| Formula | Theory | Remark | Formation energy (against CH4(g) and H2(g)) [eV] |
|---|---|---|---|
| CHCCHC/Rh(100) adsorption system | RPBE//rev-vdW-DF2 | the same calculation in rev-vdW-DF2 missed its lab check | 5.24 |